{"compound": "Mn(SeO4)2", "space_group": "C2/m", "method": "r²SCAN+rVV10", "ratio of bulk to shear moduli (K/G)": 1.91, "longitudinal speed of sound [km/s]": 3.17, "S-wave velocity V_S [km/s]": 1.76, "average acoustic velocity [km/s]": 1.96, "Debye temperature (Θ_D) [K]": 246, "κ_L,min [W m-1 K-1]": 0.66}
{"compound": "C12H30N4O4", "space_group": "P-1", "method": "r²SCAN+rVV10", "ratio of bulk to shear moduli (K/G)": 2.65, "longitudinal speed of sound [km/s]": 4.57, "S-wave velocity V_S [km/s]": 2.29, "average acoustic velocity [km/s]": 2.57, "Debye temperature (Θ_D) [K]": 389, "κ_L,min [W m-1 K-1]": 1.3}
{"compound": "VAl₂ intermetallic", "space_group": "#141", "method": "DFT (r2SCAN)", "remark": "metallic, and in good metals electrons carry most of the heat", "ratio of bulk to shear moduli (K/G)": 1.50, "longitudinal speed of sound [km/s]": 7.95, "S-wave velocity V_S [km/s]": 4.72, "average acoustic velocity [km/s]": 5.22, "Debye temperature (Θ_D) [K]": 640, "κ_L,min [W m-1 K-1]": 1.6}
{"compound": "lithium titanium telluride LiTiTe₂", "space_group": "#164", "method": "DFT (r2SCAN)", "ratio of bulk to shear moduli (K/G)": 1.51, "longitudinal speed of sound [km/s]": 3.73, "S-wave velocity V_S [km/s]": 2.21, "average acoustic velocity [km/s]": 2.45, "Debye temperature (Θ_D) [K]": 253, "κ_L,min [W m-1 K-1]": 0.55}
{"compound": "Nb3RhIr2", "space_group": "P4/mmm", "method": "DFT (r2SCAN)", "remark": "metallic, and in good metals electrons carry most of the heat", "ratio of bulk to shear moduli (K/G)": 2.64, "longitudinal speed of sound [km/s]": 5.41, "S-wave velocity V_S [km/s]": 2.72, "average acoustic velocity [km/s]": 3.05, "Debye temperature (Θ_D) [K]": 362, "κ_L,min [W m-1 K-1]": 0.96}
{"compound": "YbAlO3", "space_group": "Pnma", "method": "DFT (r2SCAN)", "ratio of bulk to shear moduli (K/G)": 1.73, "longitudinal speed of sound [km/s]": 6.82, "S-wave velocity V_S [km/s]": 3.90, "average acoustic velocity [km/s]": 4.33, "Debye temperature (Θ_D) [K]": 599, "κ_L,min [W m-1 K-1]": 1.8}
{"compound": "V₁₂Co₃Ni intermetallic", "space_group": "#47", "method": "DFT (r2SCAN)", "remark": "metallic, and in good metals electrons carry most of the heat", "ratio of bulk to shear moduli (K/G)": 1.96, "longitudinal speed of sound [km/s]": 7.29, "S-wave velocity V_S [km/s]": 4.01, "average acoustic velocity [km/s]": 4.47, "Debye temperature (Θ_D) [K]": 577, "κ_L,min [W m-1 K-1]": 1.6}
{"compound": "ScAu₄Al₃ intermetallic", "space_group": "#166", "method": "DFT (r2SCAN)", "remark": "metallic, and in good metals electrons carry most of the heat", "ratio of bulk to shear moduli (K/G)": 5.76, "longitudinal speed of sound [km/s]": 3.62, "S-wave velocity V_S [km/s]": 1.36, "average acoustic velocity [km/s]": 1.54, "Debye temperature (Θ_D) [K]": 179, "κ_L,min [W m-1 K-1]": 0.53}
{"compound": "filled skutterudite Fe₄ThP₁₂", "method": "DFT (r2SCAN)", "ratio of bulk to shear moduli (K/G)": 1.14, "longitudinal speed of sound [km/s]": 7.99, "S-wave velocity V_S [km/s]": 5.08, "average acoustic velocity [km/s]": 5.59, "Debye temperature (Θ_D) [K]": 693, "κ_L,min [W m-1 K-1]": 1.8}
{"compound": "strontium tin nitride Sr₄SnN₄", "space_group": "#2", "method": "DFT (r2SCAN)", "ratio of bulk to shear moduli (K/G)": 2.20, "longitudinal speed of sound [km/s]": 4.88, "S-wave velocity V_S [km/s]": 2.60, "average acoustic velocity [km/s]": 2.90, "Debye temperature (Θ_D) [K]": 322, "κ_L,min [W m-1 K-1]": 0.78}
{"compound": "Ca₄As₂S", "space_group": "#122", "method": "DFT (r2SCAN)", "ratio of bulk to shear moduli (K/G)": 1.62, "longitudinal speed of sound [km/s]": 5.11, "S-wave velocity V_S [km/s]": 2.98, "average acoustic velocity [km/s]": 3.30, "Debye temperature (Θ_D) [K]": 338, "κ_L,min [W m-1 K-1]": 0.73}
{"compound": "calcium scandium antimonide CaScSb", "space_group": "#139", "method": "r²SCAN+rVV10", "remark": "metallic, and in good metals electrons carry most of the heat", "ratio of bulk to shear moduli (K/G)": 1.53, "longitudinal speed of sound [km/s]": 4.90, "S-wave velocity V_S [km/s]": 2.90, "average acoustic velocity [km/s]": 3.21, "Debye temperature (Θ_D) [K]": 317, "κ_L,min [W m-1 K-1]": 0.66}
{"compound": "lithium uranium sulfide Li₂US₃", "space_group": "#12", "method": "DFT (r2SCAN)", "ratio of bulk to shear moduli (K/G)": 1.78, "longitudinal speed of sound [km/s]": 3.93, "S-wave velocity V_S [km/s]": 2.23, "average acoustic velocity [km/s]": 2.48, "Debye temperature (Θ_D) [K]": 271, "κ_L,min [W m-1 K-1]": 0.63}
{"compound": "tantalum ruthenium phosphide TaRuP", "space_group": "#62", "method": "DFT (r2SCAN)", "remark": "metallic, and in good metals electrons carry most of the heat", "ratio of bulk to shear moduli (K/G)": 2.25, "longitudinal speed of sound [km/s]": 6.04, "S-wave velocity V_S [km/s]": 3.19, "average acoustic velocity [km/s]": 3.57, "Debye temperature (Θ_D) [K]": 441, "κ_L,min [W m-1 K-1]": 1.2}
{"compound": "double perovskite YBa₂SbO₆", "method": "DFT (r2SCAN)", "ratio of bulk to shear moduli (K/G)": 1.66, "longitudinal speed of sound [km/s]": 6.34, "S-wave velocity V_S [km/s]": 3.66, "average acoustic velocity [km/s]": 4.07, "Debye temperature (Θ_D) [K]": 491, "κ_L,min [W m-1 K-1]": 1.3}
{"compound": "CrTi2Se6", "space_group": "C2/m", "method": "r²SCAN+rVV10", "remark": "metallic, and in good metals electrons carry most of the heat", "ratio of bulk to shear moduli (K/G)": 2.22, "longitudinal speed of sound [km/s]": 3.34, "S-wave velocity V_S [km/s]": 1.77, "average acoustic velocity [km/s]": 1.98, "Debye temperature (Θ_D) [K]": 210, "κ_L,min [W m-1 K-1]": 0.49}